Simulation summary

PbZnTe2 (R-3m) by PET-OMAD-S (machine-learned potential) => single-crystal elastic constant C44 21.31 GPa
MgCd3Se2Te2 (P3m1) by SCAN (remark: doubtful: it includes the strain energy of another functional's geometry) => formation energy -0.73 eV/atom